AuScS2 in R-3m, 300 K / r2SCAN / lattice thermal conductivity (k_L) 7.6 W/mK / lattice thermal conductivity κ_pure of isotopically pure material 7.6 W/mK / polycrystalline lattice thermal conductivity (100 nm grain size) 5.0 W/mK / thermal diffusivity of the lattice 4.6 mm²/s / constant-volume volumetric heat capacity ρc_v 1.65 MJ/(m³ K) / specific-heat-weighted anharmonic phonon linewidth in percent of frequency 1.8